{"formula": "NbTcO6", "sg": "P-421m", "xc": "r²SCAN+rVV10", "average volume per atom [Å3/atom]": 12.0}